Calculated properties

* HfO2(-111) (monoclinic, fluorinated surface, 18.3 F/nm²), reaction Hf(C2H5)3* + F* → Hf vacancy + HfF(C2H5)3(g) at a top Hf atom (originally bonded to 6 F; already out on the surface, 6.3 Å from its lattice site), reconstructed surface, 1.31 nm² cell: r2SCAN+rVV10 (remark: not checked against measurements; the surface has many rebuilt forms, and lower ones may exist; the surface is metastable, as it has a lower form) etch product desorption energy 2.53 eV
* (110) CuCl, reaction Cu(PEt3)* + Cl* → Cu vacancy + CuCl(PEt3)(g) at a top Cu atom (originally bonded to 3 Cl), periodic surface cell, 1.60 nm² in area: HSE06-D3(BJ)//r2SCAN+rVV10 (remark: not checked against measurements; the whole slab distorted, so it may not be the real surface) etch product desorption energy 2.28 eV